Simulation summary

HSE06 hybrid DFT gives intermetallic Pt2NiZn (#65) a formation energy of -0.4 eV per atom.
BLYP predicts that intermetallic Mn3FeNi2 (#123) (under biaxial strain of +3% in the (110) plane) has a calculated band gap of 0.0 eV.
WC gives ordered CsSn0.5Ge0.5FBr2 (#6) (remark: doubtful) a hole mass (harmonic mean over directions) of 1.225 m_e.
MACE-MPA-0 (machine-learned potential) predicts that BaPdTe2O6 (C2/c) (remark: without LO-TO splitting) has a highest zone-center phonon of 747 cm⁻¹.